First-principles data

crystal & symmetry & system & method & result \\
\hline
Ir$_3$Mn & I4/mmm, No. 139 & spins up-up-down & PBEsol & average nearest-neighbor distance 2.669 Å \\
ordered In$_{0.2}$Sc$_{0.8}$N & I4/m, No. 87 & +1.5% biaxial strain in the (001) plane, other dimensions held & r²SCAN & average nearest-neighbor distance 2.238 Å; min. In–1NN distance 2.268 Å; first-shell In bond distance (max.) 2.383 Å \\
Co$_2$HfRu$_2$Sc$_2$Ti & P4mm, No. 99 & +1.12% shear strain between [001] and [110] & r²SCAN & average nearest-neighbor distance 2.683 Å; min. Ti–1NN distance 2.624 Å; first-shell Ti bond distance (max.) 2.662 Å \\
Al$_4$FeMn$_3$ & P4/mmm, No. 123 & -4.5% uniaxial strain along [001], other dimensions held & PBEsol & average nearest-neighbor distance 2.460 Å; min. Fe–1NN distance 2.409 Å; first-shell Fe bond distance (max.) 2.409 Å \\
WPb3S4Se4 & R3m & on the lattice of WSn3S4Se4 & r²SCAN & average nearest-neighbor distance 2.561 Å; mean distance d$_{avg}$ of the 6 nearest atoms from the Pb site 2.785 Å \\
hexagonal GeSb4Te7 & P-3m1 & +4.5% shear strain between [0001] and [1-100] & r2SCAN+rVV10 & average nearest-neighbor distance 2.989 Å; min. Te–1NN distance 2.954 Å; first-shell Te bond distance (max.) 3.181 Å \\
RuIr2AgCu4 & R-3m & on the lattice of RuNi2AgCu4 & r²SCAN & average nearest-neighbor distance 2.497 Å; mean distance d$_{avg}$ of the 14 nearest atoms from the Ir site 2.689 Å \\
K$_4$NiPdS$_4$ & C2/m, No. 12 & -3.6% biaxial strain in the (001) plane, other dimensions held & HSE06 & average nearest-neighbor distance 2.608 Å; min. Pd–1NN distance 2.353 Å; first-shell Pd bond distance (max.) 2.353 Å \\